crystal & symmetry & functional & remark & formation energy per atom [eV per atom] \\
\hline
CaSrMn2O6 & P4/mmm & PBE & not the ground state & -2.24 \\